Simulation summary

Formula & System & Method & Remark & Result \\
\hline
single Cu_Si defect 5.6 Å beneath the Si-terminated ZrSi₂(021) surface & axes c < a < b & rev-vdW-DF2 & this method missed its lab check on pure metals; run without spin, though it may be magnetic & E_f(Cu_Si) with respect to solid Cu and Si 0.93 eV \\
Al₃Ta(110) slab with one Pt atom substituted at the Ta site 1.3 Å below its Al-terminated surface & - & rev-vdW-DF2 & this method missed its lab check on pure metals & E_f(Pt_Ta) with respect to solid Pt and Ta -0.19 eV; ΔE_seg (this site minus the equivalent site at 4.0 Å depth) 0.10 eV \\
stepped Rh(211) with one Rh atom at a depth of 4.5 Å replaced by Al & - & RPBE on rescaled rev-vdW-DF2 geometries & the same calculation in rev-vdW-DF2 missed its lab check on pure metals & E_f(Al_Rh) with respect to solid Al and Rh -1.68 eV \\
B incorporated at one Si lattice site lying 4.2 Å under the mixed Ru/Si termination of CsCl-type RuSi(110) & - & RPBE on rescaled rev-vdW-DF2 geometries & the same calculation in rev-vdW-DF2 missed its lab check on pure metals & ΔE_sub (B from BH₃(g) − 3/2 H₂(g), Si to Si(s)) 0.81 eV \\
Cu in place of one Ni atom 0.7 Å below the Si-terminated NiSi2(111) surface & - & r2SCAN+rVV10 on rescaled rev-vdW-DF2 geometries & the same calculation in rev-vdW-DF2 missed its lab check on pure metals & ΔE for host + Cu(s) → host with Cu replacing one Ni + Ni(s, ferromagnetic) 1.63 eV; ΔE_seg (this site minus the equivalent site at 3.8 Å depth) -0.43 eV \\
substitutional Ti atom in the top layer of Ir(100) & - & rev-vdW-DF2 & this method missed its lab check on pure metals; the real surface reconstructs, unlike this one & E_f(Ti_Ir) with respect to solid Ti and Ir -2.29 eV; ΔE_seg (this site minus the equivalent site at 3.8 Å depth) 0.11 eV \\
Si in place of one W atom in the top plane of the W(100) surface & - & BEEF-vdW on rescaled rev-vdW-DF2 geometries & the same calculation in rev-vdW-DF2 missed its lab check on pure metals & E_f(Si_W) with respect to solid Si and W -1.54 eV; ΔE_seg (this site minus the equivalent site at 4.6 Å depth) -2.45 eV \\
single Pt-for-Si substitution 3.3 Å under the mixed Ni–Si termination of NiSi(010) & b < a < c setting & r2SCAN+rVV10 on rescaled rev-vdW-DF2 geometries & the same calculation in rev-vdW-DF2 missed its lab check on pure metals & E_f(Pt_Si) with respect to solid Pt and Si 1.00 eV; ΔE_seg (this site minus the equivalent site at 5.0 Å depth) -0.61 eV \\